Simulation summary

Crystal; Space group; System; Functional; Result
Sr3SnS; Pnma; H(i) center; r2SCAN, against HSE06's band edges; "acceptor level of interstitial hydrogen above the valence-band maximum 0.40 eV; deepest defect transition level, from the nearer of the VBM and CBM 0.40 eV"
SrPd5(20-21) slab; P6/mmm; -; r2SCAN; workfunction 3.98 eV
MgCd3Cl8; R-3m; gap: HSE06, wavelength: 589, thickness: 500; r2SCAN+rVV10 with independent particles and HSE06's gap, at long wavelengths; "n(0) (IPA) 1.81; IPA birefringence Δn(0) in the static limit 0.040"
SrSiF6; R-3m; -; r2SCAN; "surface energy weighted by Wulff facet area fractions 0.39 J m-2; Wulff area ratio A_{hkl}/A_total for the dominant form 75 %; flatness of the equilibrium crystal habit 1; elongation of the equilibrium morphology 1.94; degree of sphericity of the equilibrium crystal habit 0.85; formation energy of a 5 nm nanoparticle -3.769 eV atom⁻¹"
Ce2NiCu(110) slab; Fm-3m; -; r2SCAN; workfunction 2.61 eV
−0.5%-strained H2N–Si–Si(O)–H dimer configuration; -; -; PBE; "strain and steric energy 1.12 eV per dimer; ionisation energy 4.41 eV"
MoBS3; P-3m1; -; r2SCAN+rVV10; mean atomic volume 16.8 Å3/atom
GaTeI; Pnnm; -; G0W0@r2SCAN; theoretical fundamental band gap from G₀W₀ 2.82 eV